DFT results

rhombohedral Na$_4$PuSb$_3$Te$_8$ in R-3m / r2SCAN+rVV10 / net spin moment: 0.00 Bohr magnetons per atom
Ca2MnGaSe5 in Cmc21 / r2SCAN meta-GGA / net spin moment: 0.44 Bohr magnetons per atom
Zr4Fe5Al in P4/mmm / r2SCAN meta-GGA / net spin moment: 0.26 Bohr magnetons per atom
tetragonal Y$_2$ScSn$_2$ in P4/mbm / r2SCAN meta-GGA / net spin moment: 0.07 Bohr magnetons per atom
hexagonal Hf$_3$Zr$_3$MnSb$_2$ in P-62m / r2SCAN meta-GGA / net spin moment: 0.00 Bohr magnetons per atom
tetragonal Y$_2$MgMnC in P4/mmm / r2SCAN meta-GGA / net spin moment: 0.00 Bohr magnetons per atom
orthorhombic Sc$_2$Co$_2$In in Cmmm / r2SCAN meta-GGA / net spin moment: 0.36 Bohr magnetons per atom
VFe2Pd8 in C2/m / r2SCAN meta-GGA / net spin moment: 0.53 Bohr magnetons per atom